DFT results

Calculations on Pd5 Ti3 (No. 123) ((001)-plane biaxial strain: -1.5%) with DFT (r2SCAN) yield a lowest optical phonon frequency at Γ (imaginary shown as negative) of 68.43 cm⁻¹. Calculations on Al1 C1 Li1 (No. 216) with DFT (PBEsol) yield a calculated band gap of 0.7 eV. With DFT (PBEsol), we obtain for RbCu3TeSe (P3m1) a m$_e$* of 0.35 m_0. Calculations on C2 Ca3 Se1 Si1 (No. 65) with SevenNet-l3i5 (machine-learned potential) yield an average volume per atom of 26 A^3/atom.